First-principles data

bare W(110) surface, surface W atom (bonded to 10 W, and to Cl and Ta of the adsorbate; 0.1 Å above the adsorbate-free surface's top heavy atom; one of 3 alike) beside reacted TaCl5 (split into Cl4Ta (on W) and Cl (on W)), coverage 0.88 × 10¹⁴ cm⁻² / r2SCAN+rVV10 (remark: other products may be lower) / d_min(W–W): 2.74 Å / maximum bond distance r_max(W–W): 3.20 Å / bond length between surface W and adsorbate Cl: 2.51 Å / bond length between surface W and adsorbate Ta: 3.12 Å
single gas-phase pair of neutral Al and Ni atoms, pair potential normalized to the Coulomb repulsion of the bare nuclei, lowest electronic state obtained / scalar-relativistic r2SCAN (remark: not checked against measurements) / screening function χ at an internuclear separation of 1.8 Å: -0.000457 / screening function χ at an internuclear separation of 2 Å: -0.000771
second transition state in the aqueous oxidation of the Si-Sn bond of SiF3-SnH3 (a cluster model of SiGeSn) by peracetic acid, 3 further explicit waters, etchant at 1 mol/L, multistep oxidation; at this point: Sn-O forms, Si-Sn breaks, O-O breaks and 2 H transfers / B3LYP-D4/C-PCM / Si–Sn_LG distance (LG: leaving group): 2.660 Å / imaginary frequency magnitude: 387 cm^-1
amorphous phase of In-Ga-Zn-O with 2:2:1 cation stoichiometry, O atom (bonded to 2 In, 1 Ga and 1 Zn; 2.77 Å from the defect) at interstitial H (charge -1; as H on metal; nearest metals In at 1.8 Å, In at 2.0 Å, Ga at 2.8 Å, In at 3.1 Å and Zn at 3.2 Å) / HSE06 on r2SCAN geometries (remark: such values missed their lab check; a learned potential made the glass; usually not the lowest form at this charge) / ¹⁷O QCC (C_Q): 3.35 MHz
aqueous cleavage of the Al-F bond of [AlF(H2O)4-F]⁺ by F⁻, explicit solvation by 3 further H2O, 1 mol dm⁻³ etchant, mechanism in which the metal first coordinates the new ligand / DLPNO-CCSD(T)/CBS//B3LYP-D4 plus ωB97M-V/SMD solvation (remark: this method missed its lab check; ωB97M-V's barriers on metals are below measured ones) / Gibbs energy of activation at 25 °C taken as the largest increase from the reactants or any preceding minimum: 68.2 kJ mol⁻¹ / base-10 logarithm of the per-bond Eyring rate in s⁻¹ at 25 °C and an etchant concentration of 1 mol L⁻¹: 0.8
dangling bond on a twofold-coordinated N atom (two Si neighbors) close to the SiO2/Si3N4 interface, at a depth of 6.0 Å in amorphous Si3N4 from interface 2 / hybrid DFT (HSE06) (remark: one site in one model; this method missed its lab check) / 0/-1 CTL referenced to the VBM of amorphous Si3N4: 1.36 eV / E_CBM(a-Si3N4) − ε(0/-1): 3.08 eV / 0/-1 CTL referenced to the VBM of amorphous SiO2: 3.70 eV / E_CBM(a-SiO2) − ε(0/-1): 3.77 eV
bare Ru(0001) surface, Ru atom (bonded to 10 C) of intact adsorbed Ru(EtCp)2, coverage 0.99 × 10¹⁴ cm⁻² / r2SCAN on r2SCAN+rVV10 geometries (remark: at best metastable, as a reacted form is lower) / atoms-in-molecules (AIM) charge on Ru in the ground state: 0.62 e
hydroxylated α-cristobalite SiO2(101) (single silanols, 4.9 OH/nm²), C atom (in C6H18HfN3; bonded to 3 H and N; one of 6 alike) of the adsorbed product of the step O-H* + HfCp(NMe2)3 → O-Hf(NMe2)3* + CpH, coverage 0.61 × 10¹⁴ cm⁻² / r2SCAN ΔSCF on r2SCAN+rVV10 geometries (remark: its lab check passed, but had no case like this; the product may have lower forms) / C 1s binding energy (referenced to the vacuum level of the adsorbate-free surface, calibrated to one measured line): 290.79 eV
the gas-phase dissociative ionization e⁻ + Ni(NH3) → Ni + NH3⁺ + 2 e⁻ / CCSD(T)//ωB97X-D3(BJ) (remark: not checked against measurements; a ground state's spin is unsure) / 0 K thermochemical threshold energy: 10.93 eV
a 7-layer stack of H-MoTe2 in AbA BcB CaC AbA BcB CaC AbA stacking, sites lettered from the bottom, anions in capitals / r2SCAN+rVV10 (remark: not checked against measurements) / calculated VBM–CBM gap: 0.8 eV
beta-silicon nitride, Ir(Si) / DD-RSH-CAM / Ir–N nearest-neighbour bond length for charge -1: 1.93 Å / Ir off-site displacement, q = -1: 0.31 Å / Ir–N nearest-neighbour bond length for charge -2: 2.01 Å / Ir off-site displacement, q = -2: 0.19 Å / Ir–N nearest-neighbour bond length for charge -4: 1.93 Å / Ir off-site displacement, q = -4: 0.87 Å
the reaction SiCl3N(CH3)2* → SiCl2N(CH3)2* + Cl* on Si-terminated MnP-type RhSi(011) (axes b < a < c) / optB88-vdW//rev-vdW-DF2 (remark: not checked against measurements) / ΔE_r (each adsorbed species calculated separately): -1.56 eV